{"compound": "Ni4Cu3Al7", "space_group": "Amm2", "method": "MACE-MPA-0 (machine-learned potential)", "formation energy [eV/atom]": -0.46}
{"compound": "CdRb2F2Cl2", "space_group": "#139", "method": "r²SCAN+D3(BJ)-ATM", "formation energy [eV/atom]": -2.41}
{"compound": "SnCa3Sr3Si2", "space_group": "#190", "method": "DFT-r2SCAN", "formation energy [eV/atom]": -0.58}
{"compound": "In2GaAlO6", "space_group": "R-3", "method": "SevenNet-0 (machine-learned potential)", "formation energy [eV/atom]": -1.93}
{"compound": "In5As2Sb3", "space_group": "Cm", "method": "DFT-r2SCAN", "formation energy [eV/atom]": -0.29}
{"compound": "AgLi2FrS2", "space_group": "#12", "method": "DFT-r2SCAN", "formation energy [eV/atom]": -0.96}
{"compound": "Mg2AlGa3S4Se4", "space_group": "P1", "method": "DFT-HSE06", "formation energy [eV/atom]": -1.04}
{"compound": "BiPd4Pt4", "space_group": "#139", "method": "BEEF-vdW", "remark": "doubtful: it includes the strain energy of another functional's geometry", "formation energy [eV/atom]": -0.09}